We ran r²SCAN+rVV10 with HSE06 band edges on a substitutional zirconium impurity at the lanthanum site in CuLa3GeSe7 (P6_3) (optimal growth conditions for forming the defect) and found that its formation energy with the Fermi level at midgap is 1.05 eV. When the (100) face of Pb (Fm-3m) (top layer Pb, then Pb) is calculated with r2SCAN, the Δz of surface Pb (positive away from the slab center) is -0.11 angstrom. When the hydrogen interstitial in CdMgTe2 (Pmn2_1) is calculated with DD-RSH-CAM, the (-/+) level relative to the valence band maximum is 1.52 eV and the (-/+) level's depth below the conduction band minimum is 1.39 eV. When the (100) face of BiBa3O (Pm-3m) (top layer a half layer of Ba2O, then BaBi) is calculated with r²SCAN+rVV10, the work function is 2.47 eV. We ran r²SCAN+rVV10 on PdRhSr6 (Amm2) and found that its computed band gap of the monolayer is 0.00 eV. When a substitutional fluorine impurity at the sulfur site in Al2MgS4 (R-3m) (Wyckoff position 6c at (0, 0, 0.3)) is calculated with r²SCAN+rVV10 with HSE06 band edges, the N_unpaired (q = +1) is 0.00, the N_unpaired (q = 0) is 1 and the N_unpaired (q = -1) is 0.00. We ran HSE06 on Ti on Si's site in β-Si3N4 (P63/m) (remark: further charges may be stable) and found that its (-/0) level relative to the valence band maximum is 3.58 eV, its (-/0) level's depth below the conduction band minimum is 2.18 eV, its (2-/-) level relative to the valence band maximum is 5.61 eV and its (2-/-) level's depth below the conduction band minimum is 0.16 eV. When a vacancy on the nitrogen sublattice in c-BN is calculated with HSE06 (remark: further charges may be stable), the (2+/3+) level relative to the valence band maximum is 0.49 eV, the (2+/3+) level's depth below the conduction band minimum is 5.30 eV, the (+/2+) level relative to the valence band maximum is 0.63 eV, the (+/2+) level's depth below the conduction band minimum is 5.16 eV, the (3-/+) level relative to the valence band maximum is 4.55 eV and the (3-/+) level's depth below the conduction band minimum is 1.25 eV. When N on O's site in CsNaTiO3 (Cmcm) (site 8e at 0.29 0 0) is calculated with r²SCAN with HSE06 band edges, the N_unpaired (q = +2) is 1, the N_unpaired (q = +1) is 0.00, the N_unpaired (q = 0) is 1 and the N_unpaired (q = -1) is 0.00. When the (0001) face of ErSi2 (P6/mmm) (top layer a half layer of Si, then Er) is calculated with r2SCAN, the surface energy σ is 1.17 J m-2. When the (211) face of ZrHfO4 (P4/nbm) (top layer O (out of HfZrO2), then a half layer of O, a half layer of O, HfZrO (out of HfZrO2) and HfZrO2, from the bulk band edges) is calculated with r2SCAN, the ionization potential is 8.33 eV. We ran r²SCAN with HSE06 band edges on a vacancy on the oxygen sublattice in Sc2CaO4 (Cmcm) (Wyckoff position 4c at (0, 0.45, 0.25)) (remark: further charges may be stable) and found that its (+/2+) level relative to the valence band maximum is 2.98 eV, its (+/2+) level's depth below the conduction band minimum is 1.50 eV, its (0/+) level relative to the valence band maximum is 4.34 eV and its (0/+) level's depth below the conduction band minimum is 0.15 eV.